DFT results

The Si(2p3/2) photoemission peak of α'-distrontium silicate (Pnma, no. 62) was studied in HSE, where its binding energy with respect to the top of the valence band equals 97.85 eV.